DFT results

| crystal | case | theory | remark | isotropic ⁶⁹Ga hyperfine coupling a [MHz] | axial ⁶⁹Ga hyperfine coupling b (A∥ = a + 2b) [MHz] |
|---|---|---|---|---|---|
| wurtzite gallium(III) nitride | v$_\text{Ga}$–Mn$_\text{Ga}$ pair, charge +2, spin 5/2, about Cs symmetry, nucleus: Ga with 4 N at 1.92 to 2.00 Å, 3.17 Å from the atom with the most spin, mean of 2 alike | DD-PBE0 on HSE06 geometries | a state with opposed spins is lower; the ground state is unsure; the isotropic part lacks core polarization | 12.9 | 0.85 |
| β-gallia | Zn$_\text{Ga}$–Ti$_\text{Ga}$ pair, charge +1, spin 1/2, on the Ga site with 4 O at a mean 1.84 Å and the Ga site with 6 O at a mean 2.00 Å, about C1 symmetry, nucleus: Ga with 4 O at 1.83 to 1.87 Å, 3.29 Å from the atom with the most spin | PBEsol on HSE06 geometries | the isotropic part lacks core polarization | -28.5 | 0.78 |